r2SCAN run on amorphous Ga-Zn oxide (Ga:Zn = 2:1), O atom (bonded to 3 Ga; 2.96 Å from the defect) at an O vacancy (charge 0; the missing O was bonded to 2 Ga and 1 Zn; nearest metals Ga at 1.7 Å, Zn at 1.7 Å, Ga at 2.4 Å, Ga at 3.2 Å and Ga at 3.5 Å) (remark: such values missed their lab check; a learned potential made the glass) finished: ¹⁷O quadrupolar coupling constant C_Q = 5.42 MHz, quadrupolar asymmetry parameter ηQ = 0.24
PBEsol on HSE06 geometries run on HfO2 in Pca21, Ti on Hf's site next to interstitial H, charge 0, spin 1/2, about C1 symmetry, nucleus: Hf with 7 O at 2.04 to 2.23 Å, 3.32 Å from the atom with the most spin (remark: hardly checked against measurements for such a metal; the electron may be partly the host's own; the isotropic part lacks core polarization) finished: ¹⁷⁷Hf isotropic hyperfine parameter a_iso = 8.64 MHz, ¹⁷⁷Hf dipolar HFC A_dip (A∥ = A_iso + 2A_dip) = -0.24 MHz
PBEsol run on Al3Sc in Pm-3m, randomly placed Ge atoms on Al sites, 2.9 per 100 lattice sites, or 4% of the Al sites finished: root mean square deviation (RMSD) of atomic positions from the lattice sites = 0.03 Å, max. principal strain vs. ideal crystal of equal volume, any cell, ±2 % points = 0.3 %
RPBE ΔSCF on r²SCAN+rVV10 geometries run on clean Pd(111) surface, C atom (bonded to H, N and C, and to Pd of the surface; one of 2 alike) of intact adsorbed pyridine, adsorption density 0.95 nm⁻² (remark: its lab check passed, but had no case like this) finished: C 1s core-level binding energy relative to EF (calibrated against one experimental peak) = 284.80 eV
r²SCAN on HSE06 geometries run on wurtzite zinc monoxide in P63mc, no. 186, Ag–Si defect pair (Ag(Zn)–Si(Zn)), charge +2, spin 1/2, about C1 symmetry, nucleus: Si with 4 O at 1.63 to 1.67 Å, part of the defect, 3.59 Å from the atom with the most spin finished: atomic spin population (Voronoi partitioning) = 0.000 electrons
ωB97M-V/SMD//B3LYP-D4 run on the aqueous cleavage of the Si-N bond of SiF3-NHSiH3 (a cluster model of silicon nitride) by OH⁻, 2 further explicit waters, etchant at 1 mol/L, associative path (remark: this method missed its lab check; ωB97M-V's Si-N barriers are far below those from measured etch rates) finished: in vacuo electronic energy contribution to the free energy of activation at 25 °C = 89.5 kJ/mol, implicit-solvent correction to the activation free energy at 25 °C = -12.8 kJ/mol, ZPE contribution to ΔG‡ at 25 °C = -12.8 kJ/mol, thermal enthalpy component of the free energy barrier at 25 °C = -1.7 kJ/mol, entropy correction (-TΔS) to the Gibbs activation energy at 25 °C = 1.5 kJ/mol
rev-vdW-DF2 run on CH3CH2CH2CH2/TiSi(210) (Si termination, lattice parameters b < c < a) finished: shortest C–Si bond length between adsorbate and surface = 1.98 Å, shortest C–Ti bond length between adsorbate and surface = 2.65 Å, shortest H–Ti bond length between adsorbate and surface = 2.10 Å, maximum C-C bond length within the adsorbate = 1.54 Å
optB88-vdW//rev-vdW-DF2 run on decomposition of surface-bound CCHCH2CHCCHCO to surface-bound CCHCH2CHCCHC and oxygen adatom on Pt(111) (remark: the same calculation in rev-vdW-DF2 missed its lab check) finished: forward activation barrier from the adsorbed reactant = 2.79 eV
LAK on r²SCAN geometries run on amorphous multicomponent oxide with In, Ga and Zn cations in a mole ratio of 1:2:1, O atom (bonded to 1 In and 2 Ga; 2.59 Å from the defect) at interstitial H (charge -1; as H on metal; nearest metals Ga at 1.6 Å, Ga at 1.8 Å, Ga at 2.8 Å, In at 3.0 Å and Ga at 3.2 Å) (remark: such values missed their lab check; a learned potential made the glass; usually not the lowest form at this charge) finished: ¹⁷O quadrupolar coupling constant C_Q = 3.62 MHz
r²SCAN+rVV10 run on a single Ti adatom on monolayer MoS2 under 1.5% of biaxial tension (remark: this method missed its lab check on metal adatoms; functionals disagree on its spin; one such structure, met by chance) finished: E_ads relative to the isolated atom, incorporated or surface-restructured configuration = -3.159 eV
r2SCAN run on additional zirconium atom in the amorphous Ti42Si8N50 matrix, geometry-optimized from the largest cavities, site average (remark: a learned potential made the glass) finished: QB(Zr), relaxed site = 1.97 e, volume of the Bader basin of Zr at its resting site = 12.6 Å^3, magnetic moment of Zr at rest = 0 Bohr magnetons, minimum interatomic distance to Zr at its resting site = 2.16 Å
PBEsol on rescaled r²SCAN geometries run on dititanium nitride (Ti2N) in P42/mnm, no. 136, Ar trapped at a vacancy of Ti (remark: not checked against measurements) finished: log10 of the vacancy concentration per host atom required to trap 50% of the Ar at 100 °C = -49.5, log10 of the vacancy concentration per host atom required to trap 50% of the Ar at 400 °C = -27.6, log10 of the vacancy concentration per host atom required to trap 50% of the Ar at 800 °C = -17.4
r²SCAN ΔSCF on r²SCAN+rVV10 geometries run on clean GaN(10-10) slab, surface Ga atom (bonded to 3 N, and to O of the adsorbate; 0.1 Å above the adsorbate-free surface's top heavy atom) beside reacted H2O (split into OH (on Ga) and H (on N)), adsorption density 1.01 nm⁻² (remark: its lab check passed, but had no case like this; its calibration, in a metal, may not carry over; other products may be lower) finished: Ga 2p3/2 core-level binding energy (CLBE, from the surface's pre-adsorption vacuum level, aligned to one measured peak) = 1121.71 eV
HSE06 ΔSCF on r²SCAN+rVV10 geometries run on hydroxylated bixbyite In2O3(111) surface with 3.4 bridging OH groups per nm², C atom (in C2H5O; bonded to 2 H, O and C) of the adsorbed product of the step OH* + EtOH → OEt* + H2O, adsorption density 0.56 nm⁻² (remark: not checked against measurements; the product may have lower forms) finished: shift in C 1s binding energy relative to C bonded to 2 H, O and C in gas-phase ethanol = -1.82 eV
rev-vdW-DF2 + harmonic transition-state theory run on out-diffusion of fluorine at the (100) face of molybdenum, 1.3 F nm⁻², initial state: lowest-energy site 2.15–4.3 Å deep, final state: lowest-energy site ≤ 2.15 Å deep (remark: not checked against measurements) finished: lg(k/s⁻¹) at 200 °C = 9.8, lg(k/s⁻¹) at 300 °C = 10.4, lg(k/s⁻¹) at 400 °C = 10.8
r²SCAN+rVV10 run on wurtzite-structure GaN containing 25 at.% beryllium and 25 at.% germanium relative to total cations, single-domain, fully relaxed Ga24Be12Ge12N48 supercell, one special quasi-random structure (remark: this method missed its lab check) finished: piezoelectric charge coefficient (d33) = 1.6 pm/V, piezoelectric charge coefficient (d31) = -0.8 pm/V, piezoelectric charge coefficient (d15) = -1.7 pm/V, thin-film piezoelectric coefficient d33,f along c, substrate-clamped = 1.27 pm/V
r²SCAN+rVV10 run on Si(100) 2×1 with both atoms of every dimer bearing one H, etch step F2(g) → 2 F (together on a further Si), with the surface's Si-Si and Si-H parted, and Si-H formed (the first reaction of F2 near the Si-Si dimer bond of (*Si)2(*SiH)SiF), 1.18 nm² slab cell finished: ΔZPE_ads (before reaction) = 0.01 eV
DD-RSH-CAM run on ferroelectric lithium metaniobate, Na at the Nb position (Na(Nb)) (remark: the carriers may be the host's own; a charge may not be stable) finished: highest stable charge state = 4 e
PBEsol on r²SCAN geometries run on an extra Rh atom in hydrogenated amorphous silicon carbonitride (SiCN:H) with 21% H, charge +3, Fermi level at mid-gap, mean over cells' lowest sites (remark: not checked against measurements; the glass is a bond-switching model; the guest binds to a flaw of the glass in some cells) finished: dissolution energy relative to bulk Rh = 3.04 eV, incorporation energy relative to an isolated Rh atom = -3.64 eV
r²SCAN+rVV10 run on clean (001)-oriented C54 TiSi2 surface, C atom (in C6MoO5; bonded to O and Mo; C-O 1.18 Å, C-Mo 2.02 Å) of reacted Mo(CO)6 (split into C6MoO5 (on Si and Ti) and O (on Si and Ti)), adsorption density 0.64 nm⁻² (remark: the thin slab distorts; the surface is metastable, as it has a lower form; other products may be lower) finished: height z (z = 0 at the top heavy atom of the adsorbate-free surface) = 2.6 Å
LAK on r²SCAN geometries run on amorphous multicomponent oxide with In, Ga and Zn cations in a mole ratio of 1:4:1, O atom (bonded to 3 Ga; to 3 Ga and 1 Zn without the defect; 2.11 Å from the defect) at interstitial H (charge -1; as a hydroxyl; nearest metals Zn at 2.3 Å, Ga at 2.3 Å, In at 2.5 Å, Ga at 2.8 Å and Ga at 3.0 Å) (remark: such values missed their lab check; a learned potential made the glass; metals trap two of the electrons, and in HSE06 such forms are almost never as stable as charge +1) finished: ¹⁷O quadrupolar coupling constant C_Q = 4.22 MHz
ωB97M-V/SMD//B3LYP-D4 with no outer waters run on MoO(OH)3(H2O) + H3PO4 = MoO(H2PO4)(OH)2(H2O)2 (aqueous), ligand, in any protonation state: phosphate (remark: not checked against measurements, and ωB97M-V/SMD's mean absolute error on binding constants is 9.3 log units) finished: log K value for the reaction at 25 °C = 5.1, standard-state reaction Gibbs free energy (25 °C) = -29.2 kJ/mol
rev-vdW-DF2 run on CH3CH2CH2C adsorbed on Rh(100) (remark: this method missed its lab check) finished: formation energy ΔEf with respect to gaseous CH4 and H2 = 1.82 eV
LAK on r²SCAN geometries run on amorphous In-Ga-O with In:Ga = 1:1, Ga atom (bonded to 4 O; 2.77 Å from the defect) at an O vacancy holding two H (charge +2; as one H on metal and a hydroxyl; the missing O was bonded to 2 In and 2 Ga; nearest metals Ga at 2.0 Å, In at 2.3 Å, Ga at 2.3 Å, In at 3.0 Å and In at 3.3 Å) (remark: such values missed their lab check; a learned potential made the glass) finished: C_Q(⁷¹Ga) = 23.6 MHz